Relaxed structures from a DFT study of Mg on Si's site next to N on C's site in SiC (P63mc)

They can include metastable forms and reference structures, such as a clean host or a free molecule. Learned potentials proposed many of the starting structures, and made any amorphous part.

A periodic cell (C199MgNSi199, charge -1), relaxed in r2SCAN:
400
Lattice="15.3894 0 0 -7.6947 13.3276 0 0 0 20.1543" pbc="T T T"
Si 0 0 0
Si 3.078 0 0.001
Si 6.155 0 0.001
Si 9.234 0 -0.001
Si 12.311 0 -0.001
Si -1.54 2.666 0.001
Si 1.539 2.665 0
Si 4.616 2.665 0.001
Si 7.695 2.666 0.001
Si 10.772 2.666 -0.001
Si -3.078 5.331 -0.001
Si -0.001 5.331 -0.001
Si 3.077 5.331 -0.002
Si 6.156 5.331 -0.001
Si 9.233 5.331 -0.001
Si -4.617 7.996 0.001
Si -1.539 7.996 -0.001
Si 7.695 7.996 -0.001
Si -6.155 10.663 0.001
Si -3.078 10.663 0.001
Si 0 10.662 -0.002
Si 6.155 10.663 -0.002
C 0 0.001 1.891
C 3.076 0.001 1.891
C 6.154 0 1.891
C 9.234 0 1.888
C 12.311 0 1.889
C -1.54 2.666 1.89
C 1.538 2.666 1.891
C 4.615 2.666 1.89
C 7.694 2.666 1.889
C 10.772 2.666 1.889
C -3.079 5.332 1.889
C 0 5.332 1.889
C 3.077 5.332 1.887
C 6.156 5.332 1.887
C 9.233 5.331 1.889
C -4.617 7.997 1.889
C -1.539 7.996 1.888
C 1.539 7.997 1.887
C 4.616 7.997 1.887
C 7.694 7.996 1.887
C -6.157 10.663 1.89
C -3.078 10.664 1.891
C 0.001 10.662 1.886
C 3.078 10.662 1.887
C 6.154 10.663 1.887
Si -0.001 1.778 2.52
Si 3.077 1.775 2.525
Si 6.155 1.777 2.521
Si 9.232 1.777 2.52
Si 12.31 1.777 2.52
Si -1.54 4.444 2.52
Si 1.539 4.443 2.52
Si 4.616 4.444 2.518
Si 7.694 4.443 2.52
Si 10.772 4.443 2.52
Si -3.079 7.109 2.52
Si 0 7.109 2.519
Si 3.077 7.109 2.519
Si 6.155 7.108 2.519
Si 9.233 7.109 2.52
Si -4.617 9.774 2.521
Si -1.538 9.774 2.519
Si 1.538 9.774 2.519
Si 4.616 9.774 2.519
Si 7.693 9.773 2.518
Si -6.155 12.441 2.525
Si -3.082 12.442 2.527
Si 0 12.439 2.519
Si 3.077 12.439 2.519
Si 6.156 12.439 2.52
C -0.002 1.778 4.416
C 3.076 1.777 4.42
C 6.155 1.778 4.413
C 9.232 1.777 4.415
C 12.31 1.778 4.415
C -1.54 4.444 4.415
C 1.538 4.443 4.416
C 4.616 4.447 4.408
C 7.694 4.443 4.415
C 10.771 4.443 4.415
C -3.079 7.109 4.415
C 0 7.109 4.413
C 3.077 7.109 4.414
C 6.155 7.109 4.412
C 9.233 7.109 4.415
C -4.618 9.774 4.413
C -1.537 9.773 4.409
C 1.539 9.773 4.413
C 4.616 9.774 4.414
C 7.691 9.772 4.408
C -6.157 12.441 4.42
C -3.085 12.443 4.424
C 0.001 12.438 4.409
C 3.077 12.439 4.413
C 6.155 12.44 4.416
Si -0.001 0.001 5.039
Si 9.232 -0.001 5.039
Si 12.309 0 5.037
Si 1.538 2.666 5.039
Si 4.617 2.67 5.037
Si 7.691 2.665 5.042
Si 10.77 2.666 5.039
Si 13.848 2.667 5.038
Si -3.08 5.333 5.039
Si -0.001 5.333 5.037
Si 3.079 5.332 5.038
Si 6.154 5.332 5.038
Si 9.232 5.332 5.04
Si -4.618 8 5.042
Si -1.539 7.999 5.039
Si 1.539 7.997 5.038
Si 4.617 7.997 5.038
Si 7.693 7.997 5.038
Si -3.076 10.662 5.04
Si 0 10.662 5.039
Si 3.077 10.662 5.038
Si 6.156 10.661 5.038
Si 9.23 10.66 5.037
Si -1.538 13.326 5.04
Si 3.072 0.003 5.069
C 9.235 -0.001 6.925
C 12.308 0 6.925
C 15.383 0.004 6.931
C 1.532 2.67 6.931
C 4.616 2.677 6.91
C 7.692 2.665 6.929
C 10.77 2.666 6.927
C 13.846 2.668 6.926
C -3.08 5.333 6.927
C -0.002 5.334 6.925
C 3.077 5.331 6.926
C 6.155 5.334 6.924
C 9.232 5.332 6.928
C -4.618 7.999 6.929
C -1.538 7.996 6.925
C 1.539 7.996 6.926
C 4.616 7.997 6.926
C 7.692 7.996 6.924
C -3.071 10.659 6.912
C 0.002 10.661 6.925
C 3.078 10.662 6.926
C 6.155 10.663 6.926
C 9.223 10.657 6.91
C -1.532 13.323 6.912
C 3.065 0.007 6.977
Si 1.511 0.904 7.557
Si 4.645 0.907 7.58
Si 7.693 0.885 7.565
Si 10.769 0.888 7.558
Si 13.84 0.891 7.556
Si -0.008 3.562 7.556
Si 3.084 3.551 7.552
Si 6.153 3.557 7.564
Si 9.229 3.554 7.56
Si 12.306 3.557 7.558
Si -1.54 6.223 7.558
Si 1.539 6.22 7.558
Si 4.618 6.219 7.558
Si 7.692 6.221 7.559
Si 10.77 6.223 7.56
Si -3.076 8.889 7.565
Si -0.001 8.886 7.559
Si 3.078 8.885 7.558
Si 6.157 8.885 7.558
Si 9.229 8.886 7.564
Si -4.619 11.517 7.58
Si 7.701 11.547 7.552
Si -1.543 11.553 7.558
Si 1.538 11.551 7.559
Si 4.617 11.55 7.558
N 1.35 0.997 9.371
C 4.776 0.986 9.387
C 3.068 3.528 9.446
C -4.622 11.364 9.387
C -1.539 11.551 9.45
C 7.712 11.572 9.446
C 7.73 0.885 9.457
C 10.78 0.889 9.453
C 13.835 0.894 9.451
C -0.012 3.565 9.451
C 6.169 3.588 9.457
C 9.235 3.556 9.454
C 12.307 3.557 9.453
C -1.536 6.213 9.453
C 1.54 6.217 9.453
C 4.614 6.217 9.453
C 7.693 6.221 9.454
C 10.772 6.217 9.454
C -3.057 8.857 9.457
C 0.004 8.883 9.453
C 3.079 8.884 9.453
C 6.157 8.889 9.453
C 9.211 8.857 9.457
C 1.543 11.549 9.453
C 4.619 11.551 9.453
Mg 3.072 0.003 10.04
Si 6.157 0.02 10.062
Si 9.244 0 10.077
Si 12.306 0 10.077
Si 15.37 0.02 10.058
Si 1.512 2.672 10.058
Si 4.645 2.653 10.066
Si 7.693 2.664 10.073
Si 10.77 2.666 10.076
Si 13.841 2.671 10.078
Si -3.079 5.333 10.076
Si -0.003 5.336 10.077
Si 3.075 5.318 10.074
Si 6.162 5.338 10.078
Si 9.232 5.332 10.075
Si -4.617 7.999 10.073
Si -1.534 7.988 10.077
Si 1.54 7.996 10.075
Si 4.616 7.997 10.076
Si 7.692 7.988 10.078
Si -6.131 10.644 10.066
Si -3.094 10.651 10.062
Si -0.007 10.666 10.073
Si 3.079 10.661 10.075
Si 6.166 10.671 10.074
C 0.015 0.009 11.943
C 1.539 2.648 11.943
C 6.156 0 11.965
C 12.314 0 11.965
C -1.54 2.666 11.966
C 4.618 2.666 11.967
C 7.695 2.665 11.966
C 10.772 2.665 11.966
C -3.078 5.331 11.966
C 0.001 5.329 11.965
C 3.079 5.326 11.963
C 6.156 5.334 11.969
C 9.233 5.331 11.966
C -4.617 7.997 11.966
C -1.535 7.994 11.968
C 1.541 7.995 11.965
C 4.618 7.996 11.966
C 7.692 7.995 11.969
C -6.155 10.661 11.967
C -3.077 10.662 11.965
C 0.001 10.662 11.965
C 3.08 10.661 11.965
C 6.161 10.664 11.963
C 1.543 13.326 11.968
C 3.073 0.003 12.129
Si 0.003 1.775 12.593
Si 3.085 1.752 12.608
Si 6.151 1.771 12.593
Si 9.231 1.776 12.594
Si 12.311 1.777 12.595
Si -1.539 4.443 12.595
Si 1.541 4.432 12.585
Si 4.62 4.433 12.593
Si 7.693 4.441 12.594
Si 10.771 4.443 12.594
Si -3.078 7.111 12.594
Si 0.001 7.108 12.596
Si 3.079 7.105 12.593
Si 6.157 7.107 12.598
Si 9.235 7.11 12.594
Si -4.615 9.781 12.593
Si -1.545 9.778 12.591
Si 1.537 9.775 12.593
Si 4.62 9.775 12.593
Si 7.704 9.776 12.593
Si -6.13 12.445 12.608
Si -3.095 12.449 12.603
Si -0.007 12.442 12.591
Si 3.079 12.439 12.596
Si 6.166 12.443 12.585
C 0.003 1.775 14.491
C 3.078 1.799 14.515
C 6.154 1.776 14.496
C 9.234 1.777 14.492
C 12.312 1.777 14.491
C -1.539 4.442 14.491
C 1.538 4.439 14.485
C 4.619 4.445 14.493
C 7.695 4.442 14.493
C 10.773 4.443 14.492
C -3.078 7.108 14.492
C 0.001 7.107 14.493
C 3.078 7.107 14.49
C 6.156 7.108 14.495
C 9.234 7.108 14.493
C -4.617 9.775 14.496
C -1.537 9.771 14.493
C 1.54 9.773 14.491
C 4.618 9.774 14.49
C 7.694 9.771 14.493
C -6.174 12.429 14.515
C -3.062 12.43 14.514
C 0.003 12.439 14.493
C 3.08 12.439 14.493
C 6.158 12.442 14.485
Si 3.078 0 15.098
Si 9.233 -0.001 15.113
Si 12.314 0 15.111
Si -1.536 2.664 15.113
Si 1.543 2.666 15.12
Si 4.616 2.668 15.12
Si 7.692 2.663 15.113
Si 10.772 2.665 15.113
Si -3.078 5.332 15.113
Si 0.001 5.329 15.111
Si 3.079 5.328 15.11
Si 6.156 5.331 15.114
Si 9.233 5.331 15.113
Si -4.617 8 15.113
Si -1.538 7.998 15.113
Si 1.54 7.996 15.112
Si 4.617 7.996 15.113
Si 7.695 7.997 15.114
Si -3.074 10.663 15.119
Si -0.001 10.662 15.112
Si 3.079 10.662 15.112
Si 6.159 10.663 15.11
Si 9.231 10.662 15.12
Si -7.694 13.324 15.12
Si -1.538 13.324 15.119
C 3.078 0 17.003
C 6.159 0.001 17.011
C 9.234 0 17.005
C 12.313 0 17.003
C 15.386 0.002 17.011
C -1.539 2.666 17.005
C 1.535 2.667 17.011
C 4.62 2.667 17.012
C 7.696 2.666 17.006
C 10.773 2.666 17.004
C -3.078 5.331 17.004
C 0 5.33 17.003
C 3.077 5.33 17.003
C 6.156 5.331 17.005
C 9.234 5.331 17.004
C -4.617 7.996 17.006
C -1.539 7.996 17.005
C 1.539 7.996 17.003
C 4.617 7.997 17.004
C 7.695 7.996 17.005
C -3.077 10.659 17.011
C 0 10.662 17.004
C 3.078 10.662 17.003
C 6.156 10.663 17.003
C 9.234 10.659 17.012
Si 1.541 0.888 17.635
Si 4.616 0.887 17.634
Si 7.695 0.889 17.637
Si 10.773 0.888 17.633
Si 13.85 0.889 17.637
Si -0.001 3.554 17.637
Si 3.078 3.553 17.635
Si 6.157 3.554 17.637
Si 9.233 3.554 17.634
Si 12.312 3.554 17.633
Si -1.538 6.22 17.633
Si 1.539 6.219 17.632
Si 4.617 6.219 17.632
Si 7.695 6.22 17.634
Si 10.773 6.22 17.634
Si -3.078 8.885 17.637
Si 0 8.885 17.633
Si 3.078 8.885 17.633
Si 6.156 8.886 17.632
Si 9.235 8.885 17.637
Si -4.616 11.552 17.634
Si -1.54 11.551 17.636
Si 1.539 11.551 17.633
Si 4.617 11.551 17.632
Si 7.696 11.551 17.635
C 1.539 0.889 19.533
C 4.616 0.888 19.533
C 7.695 0.889 19.533
C 10.773 0.889 19.53
C 13.849 0.89 19.533
C -0.001 3.555 19.533
C 3.077 3.554 19.532
C 6.156 3.554 19.533
C 9.234 3.554 19.531
C 12.311 3.554 19.531
C -1.539 6.219 19.53
C 1.538 6.22 19.529
C 4.616 6.22 19.529
C 7.695 6.22 19.53
C 10.772 6.219 19.531
C -3.078 8.884 19.533
C 0 8.885 19.53
C 3.078 8.885 19.529
C 6.156 8.886 19.53
C 9.234 8.884 19.533
C -4.617 11.551 19.533
C -1.539 11.551 19.533
C 1.539 11.551 19.53
C 4.616 11.551 19.529
C 7.694 11.551 19.532
Si 1.538 7.997 20.152
Si 4.617 7.997 20.152
Si 3.078 10.663 20.152
